a hexagonal wurtzite Al₀.₆₇Sc₀.₃₃N(0001) slab between the Ti-terminated (111) surfaces of two TiN electrodes shorted together (8 cation planes thick, ordered alloy with zigzag chains of the rarer cation, rock-salt TiN strained to fit the film, abrupt single-domain model, with 2/3 N added for each outermost cation at its top interface, polarized toward the top interface) was studied in PBEsol on r²SCAN+rVV10 geometries (remark: not checked against measurements; the electrode is strained by up to 5.6%), where its change in conduction band offset at the top electrode relative to the stoichiometric interface equals -0.04 eV.

Within PBE0-D3(BJ)//ωB97X-D3(BJ), F⁻ production by DEA to gas-phase GeF₃ with GeF₂ as the neutral fragment (remark: not checked against measurements) is found to have a 0 K thermochemical threshold energy of -0.37 eV.

Within r²SCAN ΔSCF on HSE06 geometries, an O atom (bonded to 3 Hf at 2.03 to 2.15 Å; 4.9 Å into the amorphous HfO2 from the interface) in a stack of HfO2 on GaAs(110) (remark: atoms' shifts narrowly missed their lab check; one small model of the interface) is found to have an O 1s binding energy shift relative to the average inside the amorphous HfO₂ of -0.34 eV.

Within r²SCAN+rVV10, a full inhibitor layer of bis(dimethylamino)dimethylsilane (bound by SiMe2(NMe2)2 → SiC6H17N2* + ½ H2) on clean Co(0001) surface (1.47 nm² cell, 0.7 molecules per nm²) (remark: another form might fill its gaps) is found to have a workfunction of 3.71 eV.

Within ωB97M-V//ωB97X-D3(BJ), gaseous AlO(OH) (name: hydroxooxoaluminium) is found to have an Al 3s character of the added electron's orbital in the geometry-optimised anion of 42 %, an O 2p character of the added electron's orbital in the geometry-optimised anion of 22 %, an Al 3p character of the added electron's orbital in the geometry-optimised anion of 19 %, a weight of the relaxed anion's excess-electron orbital outside the span of the occupied free-atom shells of 12 % and an rms radius of the added electron's orbital at the anion equilibrium geometry of 2.0 angstrom.

Within a collision-limit estimate on ωB97M-V//PBE0-D3(BJ), the gas-phase reaction SnH3Et → SnH3 + Et (remark: not checked against measurements) is found to have an upper limit of log10 k∞ (k∞ in s⁻¹) at 200 °C of -10.7, an upper limit of log10 k∞ (k∞ in s⁻¹) at 300 °C of -5.6 and an upper limit of log10 k∞ (k∞ in s⁻¹) at 400 °C of -2.0.

A carbon-on-silicon antisite adjacent to oxygen at an interstitial site in 4H-silicon carbide (4H polytype, charge 0, C1 symmetry, local vibrational mode: the 3rd highest of 6, mostly of atoms other than the defect's O and C, in a phonon gap) was studied in r2SCAN meta-GGA, where its mode KE fraction on one C (1.41 Å from defect O) equals 0.28, its fractional contribution to the mode kinetic energy from one C neighbor 1.69 Å from the defect's C equals 0.17, its fractional contribution to the mode kinetic energy from one C neighbor 1.70 Å from the defect's C equals 0.11, its fraction of the mode's kinetic energy on a nearby C atom equals 0.06, its mode KE fraction on one Si (1.96 Å from defect O) equals 0.03 and its fractional contribution to the mode kinetic energy from one C neighbor 1.64 Å from the defect's C equals 0.02.

Within r²SCAN+rVV10, EtCOOH adsorbed on TiN(111), with a full layer of O in the places of the next N, and H on one O in three (coverage 1.08 per nm², intact) (remark: an idealized termination) is found to have a deformation energy of the surface of 0.10 eV, a ΔE_def of the adsorbate of 0.15 eV, a ΔE_int of the deformed adsorbate and slab of -1.30 eV and a non-local dispersion part of the adsorption energy of -0.32 eV.

Within DFT (PBEsol), anatase TiO2 with 1 Sn for Ti in 8 formula units ((001) film at -2% biaxial strain, space group P-42m) (remark: not checked against measurements) is found to have a computed Eg of 2.42 eV.

Within HSE06 hybrid DFT, C on N's site next to Ti on Al's site in wurtzite AlN in P63mc (in its lowest form at each charge) (remark: not checked against measurements) is found to have a lowest principal value of the force dipole tensor at defect charge q = 0 (positive when it dilates the crystal) of 3.7 eV, a second-largest principal component of the elastic dipole tensor for charge state 0 (positive if the defect expands the lattice) of 10.0 eV and a highest principal component of the elastic dipole tensor, P_max (charge state 0, positive for expansion of the host) of 10.0 eV.

Within LC-ωPBE-D3(BJ)/SMD//B3LYP-D4 with no outer waters, the aqueous equilibrium [SiO(OH)3]⁻ + HF ⇌ [SiF(OH)4]⁻ (remark: not checked against measurements, and ωB97M-V/SMD's mean absolute error on binding constants is 8.1 log units) is found to have a logarithm of the equilibrium constant (log_10 K) at 25 °C of 9.3.

Within HSE06 hybrid DFT, a tungsten atom occupying a gallium lattice site in zinc-blende gallium phosphide in No. 216 (net spin 1 μB at charge 0 and 0 μB at charge -1) is found to have a ΔQ (0/-1) of 0.93 amu^½ Å and a max. atomic displacement, 0/-1 of 0.03 angstrom.

Within r²SCAN+rVV10, Y impurity replacing Hf at the 180° DW on (010) in the polar o-phase (Pca2_1) of HfO₂ (with the tetragonal pattern kept and the polar layers in register, at -1% biaxial strain across the polar axis, charge -1, defect at (0, 0, 0) of the non-polar parent's cell, one defect per 53 Å² of wall) (remark: not checked against measurements; uncorrected for its images' field, which can attract the wall) is found to have a magnitude of ΔE between the domains on either side of the wall of 0.000 eV.

Within RPBE//r²SCAN+rVV10, the reaction SiH2* → SiH* + H* (decomposition of an adsorbed fragment; the group's H moves to a surface Si atom that is bonded to its site) bridging neighbouring atoms of two dimers in one row (Ge and Ge) on Si(001) 2×1 surface without co-adsorbates (2.36 nm² cell) (remark: not checked against measurements) is found to have a reaction energy for forming the product at the most favorable site found of -0.54 eV.

Within r²SCAN+rVV10, a Mo atom (in Cl3MoO; bonded to O and 3 Cl, and to 2 O of the surface) of reacted MoOCl4 (split into Cl3MoO (on Mo and O) and Cl (on Mo)) on Mo(110)-(2×1) with 0.5 ML of O in threefold hollow sites (coverage 0.89 per nm²) (remark: other products may be lower) is found to have an internuclear distance of the molybdenum-oxygen bond of 1.65 angstrom, a shortest Mo–Cl bond of 2.30 angstrom, a longest Mo–Cl bond length of 2.46 angstrom, a smallest r(Mo–O) to a substrate atom of 2.08 angstrom, a maximum Mo–O bond distance to the substrate of 2.35 angstrom and a Δz above the uppermost heavy atom of the adsorbate-free surface of 1.8 angstrom.

a single W adatom on the Cu(100) surface alloy with 25 at.% In in the outermost layer was studied in r²SCAN+rVV10 (remark: functionals disagree on its spin; the added element's arrangement is assumed), where its nearest-neighbor Cu distance at the saddle point of the minimum-barrier hop equals 2.39 angstrom, its zTS − z_top(clean) for the lowest-barrier hop equals 1.51 angstrom, its Bader partial charge at the lowest-barrier hop's transition state equals 0.15 e and its absolute Hirshfeld spin moment of the adatom at the saddle point of the easiest hop equals 3.76 Bohr magnetons.